{"compound": "MoReSn2Se8", "space_group": "P3m1", "method": "GGA-PBE", "density of states within about 0.4 eV of the Fermi level [states/eV per atom]": 0.408}